Within HSE06 on r²SCAN geometries, an H atom (neighbours Ga at 1.62 Å (which has 3 O), Zn at 1.96 Å (4 O); nearest O at 2.50 and 2.75 Å) at an O vacancy holding one H (charge 0; as H on metal; the missing O was bonded to 1 In, 1 Ga and 2 Zn; nearest metals Ga at 2.0 Å, In at 2.1 Å, Zn at 2.1 Å, Ga at 2.9 Å and Zn at 3.3 Å) in a-InGaZnO4 model prepared by cooling at 3 K/ps (remark: not checked against measurements; a learned potential made the glass; this form is never the stable one in HSE06) is found to have an isotropic hyperfine coupling a_iso(¹H) of 29.6 MHz, a ¹H hyperfine coupling tensor principal component (smallest in magnitude) of 25.2 MHz, a ¹H hyperfine interaction along the principal axis of second-strongest coupling of 27.4 MHz and a ¹H A-tensor principal value (largest by absolute value) of 36.2 MHz.